La1 Pt2 Si2 (Cmme, #67) by r2SCAN meta-GGA -> density of states within about 0.4 eV of the Fermi energy 0.457 states/eV per atom
C2 Si1 W1 (P63mc, #186), neutral carbon vacancy (V_C) (next to 1 Si and 3 W), 32-atom cell by DFT (PBE) -> density of states within about 0.4 eV of the Fermi energy 0.403 states/eV per atom
AlB2N2P (Imm2) by DFT (PBEsol) -> density of states within about 0.4 eV of the Fermi energy 0.181 states/eV per atom
NaLiPt4 (F-43m), neutral Pt-on-Li antisite, 24-atom cell by SCAN -> density of states within about 0.4 eV of the Fermi energy 0.543 states/eV per atom